{"formula": "α-cristobalite SiO2(101) with a single-silanol density of 4.9 nm⁻²", "case": "band of the O-H stretch of OH bonded to Si (one mode per cell) at the reacting site before the step O-Hf(C5H5)(OH)2* + H2O → O-Hf(OH)3* + CpH (earlier: HfCp(NMe2)3 binds at O-H and loses NMe2 as HNMe2, then H2O replaces the grafted group's NMe2 with OH, releasing HNMe2 (twice)), 1.6 nm² cell", "xc": "PBEsol", "average interatomic distance in the bonds that stretch [Å]": 0.978}